Calculated properties

diamond-cubic germanium, point defect Mn_Ge, at the measured lattice, charge -1, spin 2, about Cs symmetry, nucleus: Ge with 3 Ge at 2.42 to 2.46 Å and 1 Mn at 2.46 Å, 2.46 Å from the atom with the most spin, mean of 2 alike; DD-PBE0 on HSE06 geometries (remark: the isotropic part lacks core polarization); isotropic ⁷³Ge hyperfine constant: 4.25 MHz; uniaxial part (A∥ − A_iso)/2 of the Ge-73 hyperfine tensor: 0.50 MHz
rutile germanium oxide, Al_Ge-N_O associate, charge +1, spin 1/2, about C1 symmetry, nucleus: Ge with 6 O at 1.82 to 2.03 Å, 2.78 Å from the atom with the most spin; r²SCAN on HSE06 geometries (remark: this charge is never the stable one; the isotropic part lacks core polarization); isotropic ⁷³Ge hyperfine constant: -9.36 MHz; uniaxial part (A∥ − A_iso)/2 of the Ge-73 hyperfine tensor: -0.90 MHz